First-principles data

Sn2NbTaZrHf (C2) was studied in optPBE-vdW, where its average DOS within approximately ±0.4 eV of the Fermi level equals 0.611 states/eV per atom and its E_mix (ref. HfZrNb2Sn2 and HfZrTa2Sn2, both I4mm) equals -0.201 meV atom⁻¹.

Within DFT (r2SCAN), Pb substituting for Mg in Heusler MgNi2In (Fm-3m) (1 in 8) is found to have an average DOS within approximately ±0.4 eV of the Fermi level of 0.572 states/eV per atom.

Within GAM, the neutral Zn vacancy (next to 7 Ca, 1 Sr and 6 Zn) in Zn6Ca5Sr (C2/m) (36-atom simulation cell) is found to have an average DOS within approximately ±0.4 eV of the Fermi level of 0.715 states/eV per atom.

Rh2CoNb3 (C2/m) was studied in DFT-PBEsol, where its average DOS within approximately ±0.4 eV of the Fermi level equals 1.007 states/eV per atom and its E_mix (ref. NbRh and NbCo, both P2/m) equals 22.00 meV atom⁻¹.

A Lu atom occupying an Y lattice site in Cu2Y2Mg (P4/mbm) (doped with 12.5% lutetium) was studied in r2SCAN+D3(BJ), where its average DOS within approximately ±0.4 eV of the Fermi level equals 0.804 states/eV per atom.

Within rev-vdW-DF2, a Sb atom occupying a Se lattice site (site 1 of 4) in W3TaS4Se4 (Cm) (doped with 25% antimony) is found to have an average DOS within approximately ±0.4 eV of the Fermi level of 0.251 states/eV per atom.

Within DFT-PBEsol, SrPbCrReO6 (F-43m) (remark: doubtful) is found to have an average DOS within approximately ±0.4 eV of the Fermi level of 0.257 states/eV per atom, a degree of spin polarisation around E_F of -64.74 % and a maximum site-projected spin moment of 2.244 μ_B.

Within hybrid DFT (HSE06), a Be atom occupying a Co lattice site in L12-ordered Pt3Co (site fraction 1/8) is found to have an average DOS within approximately ±0.4 eV of the Fermi level of 0.562 states/eV per atom, a degree of spin polarisation around E_F of -1.86 % and a maximum site-projected spin moment of 2.519 μ_B.

A Fe atom occupying an Al lattice site in AlInZr2 (I4/mmm) (site fraction 1/8) was studied in DFT-PBEsol, where its average DOS within approximately ±0.4 eV of the Fermi level equals 0.745 states/eV per atom, its degree of spin polarisation around E_F equals -1.01 % and its maximum site-projected spin moment equals 2.127 μ_B.

An Ir atom occupying a Co lattice site in ZnCo2RhSc4 (R-3m) (doped with 25% iridium) was studied in DFT-PBEsol, where its average DOS within approximately ±0.4 eV of the Fermi level equals 0.555 states/eV per atom, its total magnetization of the cell equals 0.000 μ_B and its maximum site-projected spin moment equals 0.000 μ_B.

The neutral C vacancy (site 3 of 3) in Ti3Nb2C5 (R-3m) (40-atom simulation cell) was studied in BEEF-vdW, where its average DOS within approximately ±0.4 eV of the Fermi level equals 0.312 states/eV per atom.

Within hybrid DFT (HSE06), a Sn atom occupying a Ge lattice site in Cu2GeTe3 (Cm) (site fraction 1/5) is found to have an average DOS within approximately ±0.4 eV of the Fermi level of 0.089 states/eV per atom.